{"formula": "thermal ALD of Al3Ta on Al-terminated Al3Ta(110) using Ta(CH3O)5, AlI3 and H2 in sequence", "case": "doses: 10 Pa for 2 s then 100 Pa for 10 s then 100 Pa for 10 s, with 5 s purges", "xc": "a mean-field microkinetic model on RPBE//rev-vdW-DF2 (worse than guessing on published processes)", "remark": "this model missed its lab check; the model has no sink for the precursor's carbon, so any that stays limits growth; saturation is unsure, as dense layers rebuild the surface; no growth of Al3Ta, with solid Ta2C favoured; that may be false, as this functional puts deposition too far uphill", "net Al growth per cycle at 100 °C [atoms/nm²]": 0.00, "net Ta growth per cycle at 100 °C [atoms/nm²]": 0.00}
{"formula": "SiH2I2 adsorbed at the hydroxylated (001) surface of anatase TiO2, with a terminal OH density of 4.7 nm⁻²", "case": "coverage 0.78 per nm², reacted: split into SiH2I (on O) and I (on Ti), 1 I-Si bond opened", "xc": "rev-vdW-DF2//r2SCAN+rVV10", "remark": "not checked against measurements; the real surface's reconstruction is left out; other products may be lower", "reactive adsorption energy relative to the gas-phase molecule (negative = exothermic) [eV]": -1.00}
{"formula": "gas-phase reaction Pd(iPr-amd)2 → Pd(iPr-amd) + iPr-amd", "case": "iPr-amd: N,N'-diisopropylacetamidinato", "xc": "r2SCAN-D4//PBE0-D3(BJ)", "remark": "not checked against measurements", "enthalpy of bond dissociation at 298 K [kJ mol⁻¹]": 317.3}
{"formula": "SiMe3(NMe2) adsorbed on bare amorphous InGaZnO4", "case": "molecular adsorption, coverage 0.86 nm⁻²", "xc": "r2SCAN+rVV10", "remark": "one small patch, and a learned potential made the glass", "surface distortion energy [eV]": 0.42, "E(adsorbate in adsorbed geometry) − E(relaxed free adsorbate) [eV]": 0.27, "E_int between the deformed adsorbate and surface [eV]": -2.65, "non-local dispersion part of the adsorption energy [eV]": -0.54}
{"formula": "alpha-Al2O3", "sg": "R-3c", "case": "interstitial Ir, net spin 1 μB at charge +2 and 0 μB at charge +1", "xc": "HSE", "(2+/1+) level relative to the valence band maximum [eV]": 4.55, "(2+/1+) level's depth below the conduction band minimum [eV]": 3.56}
{"formula": "a-InGaZnO (In:Ga:Zn = 5:1:6)", "case": "O atom (bonded to 2 In and 2 Zn at 1.98 to 2.30 Å), pristine, quenched model 3", "xc": "r2SCAN with semicore states", "remark": "such values missed their lab check; a learned potential made the glass", "¹⁷O quadrupolar coupling constant C_Q [MHz]": -2.27}
{"formula": "orthorhombic (Pca2_1) Hf0.5Zr0.5O2(001) ferroelectric capacitor with Ti-terminated TiN(111) electrodes at zero bias", "case": "8 cation planes thick, ordered alloy, rock-salt TiN strained to fit the film, abrupt single-domain model, polarization counted from cubic fluorite, with 1/2 O removed for each outermost cation at its top interface, polarized toward the top interface", "xc": "RPBE on r2SCAN+rVV10 geometries", "remark": "the same calculation in HSE06 missed its lab check; the film became distorted at an interface", "electron Schottky barrier height with polarization pointing away from the interface [eV]": 0.74, "electron injection barrier at the electrode to which the polarization points [eV]": 0.55, "hole injection barrier at the electrode from which the polarization points away [eV]": 3.39, "hole Schottky barrier height with polarization pointing toward the interface [eV]": 3.58}
{"formula": "titanium silicide TiSi2", "sg": "Cmcm", "case": "at stoichiometry", "xc": "r2SCAN + transition-state theory with r2SCAN vibrations", "remark": "this method missed its lab check on diffusion in compounds; leaves out a mechanism that could be faster; a lower path may exist", "-d ln D/d(1/k_BT) at 300 °C, D being the net-transport (not tracer) diffusivity of Si along a [eV]": 1.85, "log10 D_Si (cm²/s) at 100 °C, ∥ a, net transport, not tracer": -26.3, "log10 D_Si (cm²/s) at 300 °C, ∥ a, net transport, not tracer": -17.6, "log10 D_Si (cm²/s) at 400 °C, ∥ a, net transport, not tracer": -15.2, "pre-exponential factor of the net-transport (not tracer) diffusion coefficient of Si along a [cm²/s]": 0.05, "activation volume ΔV* of the net-transport diffusion coefficient of Si along a (not the tracer coefficient) [atomic volumes]": 0.64}
{"formula": "a-InGaZnO (In:Ga:Zn = 2:3:1)", "case": "O atom (bonded to 3 In and 1 Zn at 2.00 to 2.36 Å), pristine, quenched model 1", "xc": "LAK on r2SCAN geometries", "remark": "such values missed their lab check; a learned potential made the glass", "¹⁷O quadrupolar coupling constant C_Q [MHz]": -1.84}
{"formula": "dissociation of adsorbed SiI2OH into adsorbed SiIOH and adsorbed I on the Ru/Si-terminated (110) surface of CsCl-type RuSi", "xc": "harmonic transition-state theory on rev-vdW-DF2", "remark": "this method missed its lab check on barriers", "lg(k_fwd/s⁻¹) at 200 °C": 10.7, "lg(k_fwd/s⁻¹) at 300 °C": 11.0, "lg(k_fwd/s⁻¹) at 400 °C": 11.2, "log10(k_rev/s⁻¹) at 300 °C, per site at unit coverages": 11.5}
{"formula": "gas-phase reaction SiF2(CH3)2 → SiF2CH3 + CH3", "xc": "RPBE//PBE0-D3(BJ)", "molar reaction enthalpy at 298 K [kJ mol⁻¹]": 358.7}
{"formula": "F + F system (two neutral atoms in free space)", "case": "lowest-lying state found, measured from the free-atom dissociation limit", "xc": "scalar-relativistic Hartree-Fock", "remark": "not checked against measurements", "energy relative to the separated atoms at R = 1.3 Å [eV]": 1.471}
{"formula": "elementary step cyclo[C(CHCH2)CHCHCHCHCH]* → cyclo[C(CHCH)CHCHCHCHCH]* + H* on the Ru(10-11) surface", "xc": "harmonic transition-state theory on RPBE//rev-vdW-DF2", "lg(k_fwd/s⁻¹) at 200 °C": 9.3, "lg(k_fwd/s⁻¹) at 300 °C": 10.0, "lg(k_fwd/s⁻¹) at 400 °C": 10.5, "log10(k_rev/s⁻¹) at 300 °C, per site at unit coverages": 7.5, "log10 of the reaction probability per gas-surface collision at 300 °C": 0.0}
{"formula": "a-InGaZnO (In:Ga:Zn = 1:2:1)", "case": "Ga atom (neighbours O at 1.85, 1.86 and 1.93 Å; H at 1.54 Å; nearest metal Ga at 2.86 Å; 1.54 Å from the defect) at interstitial H (charge -1; as H on metal; nearest metals Ga at 1.5 Å, Ga at 2.7 Å, In at 2.8 Å, Ga at 3.0 Å and Ga at 3.0 Å)", "xc": "r²SCAN", "remark": "not checked against measurements; a learned potential made the glass; usually not the lowest form at this charge; includes a lasting rearrangement of the glass; without the cell's charged background, about 0.2 eV higher per unit of positive charge; with the core hole its sign may differ", "initial-state ΔBE(Ga 1s) vs. the Ga mean in the defect-free film [eV]": -0.46, "ΔE_B(Ga 1s, initial state) with respect to the same site in the defect-free cell [eV]": -0.44}
{"formula": "a-InGaZnO (In:Ga:Zn = 5:1:3)", "case": "O atom (bonded to 3 In and 1 Zn; 2.98 Å from the defect) at interstitial H (charge +1; as a hydroxyl; nearest metals In at 2.5 Å, In at 2.6 Å, In at 2.7 Å, In at 2.7 Å and In at 3.0 Å)", "xc": "r²SCAN", "remark": "not checked against measurements; a learned potential made the glass; without the cell's charged background, about 0.2 eV higher per unit of positive charge; with the core hole its sign may differ", "initial-state ΔBE(O 1s) vs. the O mean in the defect-free film [eV]": 0.34, "ΔE_B(O 1s, initial state) with respect to the same site in the defect-free cell [eV]": 0.12}
{"formula": "α-cristobalite SiO2(101) with 4.9 single silanols per nm²", "case": "In atom (bonded to 3 C, and to O of the surface) of intact adsorbed InMe3, coverage 0.61 per nm²", "xc": "r2SCAN on r2SCAN+rVV10 geometries", "ground-state q_Bader(In) [e]": 1.26, "Bader charge of In with the core hole (hole charge included) [e]": 1.63, "ΔN_Bader of the adsorbate (core-hole state minus ground state, overestimates charge transfer)": 0.09}
{"formula": "the gas-phase dissociative electron attachment e⁻ + NiF(acac) → Ni(acac) + F⁻", "case": "acac: acetylacetonato", "xc": "B2GP-PLYP-D3(BJ)//ωB97X-D3(BJ)", "remark": "not checked against measurements", "thermodynamic threshold energy at 0 K [eV]": 0.82}
{"formula": "w-GaN:In with In at 33.3% of cation sites", "case": "(0001) film, -1% epitaxial strain, one Ga32In16N48 SQS supercell", "xc": "DFT-LDA", "remark": "not checked against measurements", "electromechanical coupling coefficient k_t² [%]": 1.9}
{"formula": "the gas-phase dissociative electron attachment e⁻ + ZrCl3(OSiH3) → ZrCl2(OSiH3) + Cl⁻", "xc": "ωB97M-V//ωB97X-D3(BJ)", "remark": "not checked against measurements", "thermodynamic threshold energy at 0 K [eV]": 1.38}
{"formula": "anatase TiO2 supercell of 16 formula units with 2 Ti replaced by Sc and 1 O vacancy", "case": "most stable of the configurations tested, unstressed", "xc": "r2SCAN+rVV10", "remark": "this method missed its lab check; the rutile cell can't hold a distortion that may lower it; these methods wrongly put other TiO2 phases below rutile", "E_rel (rutile reference) [meV per formula unit]": 10.5}
{"formula": "gas-phase reaction Pt(MeCp)(CH3)3 → Pt(CH3)2 + cyclo[C(CH3)CHCH(CH3)CHCH]", "xc": "RPBE//PBE0-D3(BJ)", "remark": "the same calculation in ωB97M-V missed its lab check on main-group barriers", "single-step activation enthalpy at 298 K [kJ mol⁻¹]": 175.0}
{"formula": "(2×1) Si(100) with H on every dimer atom, one each", "case": "etch step (*Si)2(*SiH)SiH + H2O2(g) → (*Si)2SiH(OH) + *SiH(OH) (H2O2 breaking the Si-Si dimer bond), 1.18 nm^2 surface supercell", "xc": "r2SCAN+rVV10", "remark": "other bonds change too; the etchant has already bound at the start; the saddle may be that of another motion", "zero-point correction to the activation barrier (from an intermediate) [eV]": -0.05, "change in zero-point energy from the separated reactants to the transition state [eV]": -0.04}
{"formula": "reactant complex (RC) for the ligand-exchange reaction VOCl3 + AlH3 → VH(O)Cl2 + AlH2Cl in the gas phase", "case": "spin-zero state", "xc": "r2SCAN-D4//ωB97X-D3(BJ)", "remark": "not checked against measurements", "enthalpy at 298 K with respect to the infinitely separated reactants [kJ mol⁻¹]": -79.7}
{"formula": "amorphous In-Ga oxide (In:Ga = 1:1)", "case": "O atom (of those within 4 Å) whose 1s level changes most at an O vacancy holding one H (charge -1; with two electrons trapped on metals)", "xc": "r2SCAN ΔSCF", "remark": "not checked against measurements; a learned potential made the glass; without the cell's charged background, about 0.2 eV higher per unit of positive charge; some sites may ionize in a larger cell; most sites are probably less stable than at charge +1", "O 1s BE shift vs. the defect-free film's O mean (average of 10 sites) [eV]": -0.49, "minimum ΔE_B(O 1s) over 10 sites, referenced to the mean for O in the defect-free film [eV]": -0.91, "O 1s core-level shift (CLS) from the mean O 1s BE of the defect-free film, maximum across 10 sites [eV]": 0.01}